With rev-vdW-DF2, we obtain for the band of the rock of CH3 bonded to N (the 4th highest in wavenumber of 4 such; 5 modes per cell) at the reacting site after the step SiMe2(NMe2)2 → SiMe2(NMe2)* + NMe2* on (0001)-oriented α-Al2O3 with a bare surface (supercell cross-section 1.4 nm²) (remark: not checked against measurements; other bonds also changed, which the equation doesn't show; the product may have lower forms) an infrared intensity (per cell, field normal to the surface) of 2.5 km/mol. Calculations on F on O's site next to Y on Hf's site in HfSiO4 [I41/amd] (charge +1, spin 1/2, about Cs symmetry, nucleus: O with 1 Si at 1.60 Å and 2 Hf at 2.14 to 2.30 Å, 2.66 Å from the atom with the most spin, mean of 2 alike) with HSE06 yield an isotropic ¹⁷O hyperfine coupling a of -3.41 MHz, an axial ¹⁷O hyperfine coupling b (A∥ = a + 2b) of -10.5 MHz, a net spin on the atom (in its Voronoi cell) of 0.059 electrons, a net s spin on the atom (in its PAW sphere) of 0.001 electrons and a net p spin on the atom (in its PAW sphere) of 0.053 electrons. With ωB97M-V/SMD//B3LYP-D4, we obtain for the aqueous oxidation of the Si-H bond of SiH2(SiH3)-H (a cluster model of silicon) by H2O2 with NH3 (3 further explicit waters, etchant at 1 mol/L, its parts already together, multistep oxidation) (remark: this method missed its lab check; the change with temperature is unreliable) a Gibbs energy barrier at 80 °C (largest rise from the reactants or any minimum reached first) of 122.3 kJ/mol and a log10 of the Eyring rate per bond in s⁻¹ (80 °C, 1 mol/L of preassociated etchant) of -5.2. Calculations on a pair made of Al incorporated on the Hf sublattice and Ca incorporated on the Hf sublattice in monoclinic hafnium dioxide [P21/c] (charge -3, atom: Ca with 7 O at 2.21 to 2.48 Å, part of the defect) with r2SCAN ΔSCF (remark: such values missed their lab check, which had only other elements) yield a core-level Ca 2p binding-energy shift (relative to Ca on Hf's site at charge -2) of 0.12 eV, an initial-state part of the Ca 2p shift (relative to Ca on Hf's site at charge -2) of 0.13 eV and a final-state (screening) part of the Ca 2p shift (relative to Ca on Hf's site at charge -2) of -0.01 eV.